We ran MS-PBEl on an Ag substitutional on Pt (site 2 of 4) in SnZn2Pt9 in P4/mmm (1 in every 18 substituted) and found that its electronic density of states near the Fermi level (within about 0.4 eV) is 0.654 states/eV per atom.
When NbMo2TiSe8 in Pmm2 is calculated with DFT-HSE06, the electronic density of states near the Fermi level (within about 0.4 eV) is 0.373 states/eV per atom.
We ran OFR2 on WTaSSe3 in P-6m2 and found that its electronic density of states near the Fermi level (within about 0.4 eV) is 0.398 states/eV per atom.
We ran HISS on AgIrMoW in Pmm2 and found that its electronic density of states near the Fermi level (within about 0.4 eV) is 0.548 states/eV per atom.
When Sc substituting for V in 1T-VS2 in P-3m1 (1 in 9) is calculated with r2SCAN+D3(BJ), the electronic density of states near the Fermi level (within about 0.4 eV) is 0.453 states/eV per atom, the spin polarisation in the vicinity of the Fermi level is 72.22 %, the total spin moment m_s of the cell is 7.217 μB and the maximum local spin moment is 1.147 μB.
When neutral Au on the Sn site in Sn4Au3U3 in I-43d (40 atoms per supercell) is calculated with DFT-PBEsol (remark: not the ground state), the electronic density of states near the Fermi level (within about 0.4 eV) is 2.221 states/eV per atom, the spin polarisation in the vicinity of the Fermi level is 74.70 %, the total spin moment m_s of the cell is 22.86 μB and the maximum local spin moment is 1.853 μB.
We ran DFT-r2SCAN on a neutral Nb vacancy (site 3 of 3) in Nb3TaHf3C7 in Cm (42 atoms per supercell) and found that its electronic density of states near the Fermi level (within about 0.4 eV) is 0.282 states/eV per atom.
When a neutral Ba vacancy (12-fold site) in Ba5Bi3O in Fmmm (36-atom cell) is calculated with vdW-DF2, the electronic density of states near the Fermi level (within about 0.4 eV) is 0.228 states/eV per atom.
When a Si substitutional on Cu (next to 4 Al and 4 Cu) in beta1-AlCu3 (1 in every 24 substituted) is calculated with DFT-HSE06, the electronic density of states near the Fermi level (within about 0.4 eV) is 0.217 states/eV per atom.
We ran DFT-HSE06 on PoSe in P4/mmm and found that its electronic density of states near the Fermi level (within about 0.4 eV) is 0.447 states/eV per atom.
When NiAs-type ScTe is calculated with rSCAN, the electronic density of states near the Fermi level (within about 0.4 eV) is 0.782 states/eV per atom.
We ran LAK on a neutral Ru vacancy (site 2 of 2) in Ru2WNbO8 in Pmmm (36 atoms per supercell) and found that its electronic density of states near the Fermi level (within about 0.4 eV) is 0.543 states/eV per atom.
We ran N12 on Ag2AuPt in Pmm2 and found that its electronic density of states near the Fermi level (within about 0.4 eV) is 0.371 states/eV per atom.
When Y3O in P6322 is calculated with DFT (LDA), the electronic density of states near the Fermi level (within about 0.4 eV) is 1.153 states/eV per atom.
We ran DFT-PBEsol on a neutral Si self-interstitial in Al3AuY3Si2 in P31m (27 atoms per supercell) and found that its electronic density of states near the Fermi level (within about 0.4 eV) is 0.424 states/eV per atom.
We ran r2SCAN+SOC on Ir4ZrMg3 in P4/mmm and found that its electronic density of states near the Fermi level (within about 0.4 eV) is 0.404 states/eV per atom.
We ran DFT-PBEsol on Cu4NiCa in P-6m2 and found that its electronic density of states near the Fermi level (within about 0.4 eV) is 0.383 states/eV per atom, its G_H is 55.69 GPa, its isotropic Young's modulus in the Voigt–Reuss–Hill (VRH) scheme is 144.0 GPa, its stiffness matrix element C11 is 174.4 GPa, its stiffness matrix element C12 is 73.95 GPa and its stiffness matrix element C13 is 81.62 GPa.
We ran r2SCAN+rVV10 on Co2IrSc4 in R-3m and found that its electronic density of states near the Fermi level (within about 0.4 eV) is 0.611 states/eV per atom.
When Zr2Ir2AlGa3 in Cm is calculated with DFT-PBEsol, the electronic density of states near the Fermi level (within about 0.4 eV) is 0.475 states/eV per atom and the energy relative to the composition-weighted average of ZrIrGa2 and ZrIrAl2 in their Cmcm forms is -1.477 meV/atom.
When a vanadium substitutional on In in β-W-type InNb3 (doped with 25% vanadium) is calculated with DFT-r2SCAN, the electronic density of states near the Fermi level (within about 0.4 eV) is 1.019 states/eV per atom.
We ran r2SCAN+rVV10 on a Mn substitutional on Cr (site 1 of 2) in Cr3C2 in Cmcm (1 in every 18 substituted) and found that its electronic density of states near the Fermi level (within about 0.4 eV) is 0.743 states/eV per atom.
We ran DFT-r2SCAN on neutral Zn on the Fe site (14-fold site) in ZnFe8 in I4/mmm (27 atoms per supercell) and found that its electronic density of states near the Fermi level (within about 0.4 eV) is 0.619 states/eV per atom, its spin polarisation in the vicinity of the Fermi level is -46.37 %, its total spin moment m_s of the cell is 59.33 μB and its maximum local spin moment is 2.774 μB.
We ran r2SCAN+rVV10 on D03 GaFe3 and found that its electronic density of states near the Fermi level (within about 0.4 eV) is 0.744 states/eV per atom, its spin polarisation in the vicinity of the Fermi level is -55.42 % and its maximum local spin moment is 2.703 μB. Experimentally, it has an ordered moment of 1.5 μB (for Fe, 298 K, site A).
When CuTi2 in Fmmm is calculated with optB88-vdW, the electronic density of states near the Fermi level (within about 0.4 eV) is 0.835 states/eV per atom.